Within LC-ωPBE-D3(BJ)/SMD//B3LYP-D4, the cleavage of the Sn–O bond in the tin-oxo resist model cluster Sn(CH3)2(OH)-OSn(OH)2CH3 by aqueous HF (3 further explicit waters, etchant at 1 mol/L, a path on which the metal first binds the new group) (remark: this method missed its lab check; no saddle was found, so a constrained structure stands in for it; includes the metal's uptake of water; the metal may hold too few waters; forms with a further bridge, which can be much lower, were left out) is found to have a Gibbs energy of the third transition state relative to the separated reactants (Sn-O forms and Sn-O breaks, 25 °C) of -5.3 kJ/mol.
Within r2SCAN-D4/SMD//B3LYP-D4, the aqueous-phase F⁻ attack that cleaves the Si–N bond of the SiN_x model cluster Si(NH2)2(OH)-NHSiH3 (2 further explicit waters, etchant at 1 mol/L, associative path) (remark: this method missed its lab check; in ωB97M-V/SMD it lies below a neighboring minimum, so is no barrier from that side) is found to have a Gibbs energy ΔG at 25 °C of transition state 3 (silicon–nitrogen bond cleavage accompanied by hydrogen transfer) referenced to infinitely separated reactants of 50.6 kJ mol⁻¹.